With DFT-PBE, we obtain for NaC6 in P63/mmc, No. 194 (compare: mixture) a volume in PBE of 10.90 Å³ per atom and a formation energy in PBE of 0.037 eV per atom.
Calculations on TlBCl4 in P-1, No. 2 (compare: structure) with DFT-PBE yield a volume in PBE of 36.37 Å³ per atom and a formation energy in PBE of -1.010 eV per atom.
Calculations on La2H3Se in P-3m1, No. 164 (compare: mixture) with DFT-PBE yield a volume in PBE of 16.69 Å³ per atom and a formation energy in PBE of -1.022 eV per atom.
With DFT-PBE, we obtain for NaCu3O4 in Pm-3n (compare: mixture) a volume in PBE of 10.30 Å³ per atom, a formation energy in PBE of -0.751 eV per atom and a largest moment on an atom in PBE of 0.00 μB.
With DFT-PBE, we obtain for ordered Mg0.5Zn0.5TiO3 in R3, No. 146 (compare: mixture) a volume in PBE of 10.58 Å³ per atom and a formation energy in PBE of -2.665 eV per atom.
With DFT-PBE, we obtain for cubic MgO2 (compare: mixture) a volume in PBE of 9.78 Å³ per atom and a formation energy in PBE of -1.676 eV per atom. Measurements on MgO2 (Pa-3) find a formation enthalpy of -622 kJ/mol (298 K).
Calculations on ordered W0.5Mo0.5Te2 in Pmma, No. 51 (compare: mixture) with DFT-PBE yield a volume in PBE of 28.09 Å³ per atom and a formation energy in PBE of -0.169 eV per atom.
With DFT-PBE, we obtain for BeB2C2 in Pmmn, No. 59 (compare: elements) a volume in PBE of 7.83 Å³ per atom and a formation energy in PBE of -0.097 eV per atom.